DFT results

- SSe3Zn4 (P-6m2): PET-OMat-S (machine-learned potential) volume 24.1 Å³/atom
- Ba3Bi3Cd2 (P-4m2): GGA-PBE volume 39.7 Å³/atom
- AuGe3La2Si3 (Amm2), under 2 GPa pressure: GGA-PBE volume 21.6 Å³/atom
- CrMnSe2 (P-3m1), under 2.5 GPa pressure: MACE-MPA-0 (machine-learned potential) (remark: not the ground state) volume 18.6 Å³/atom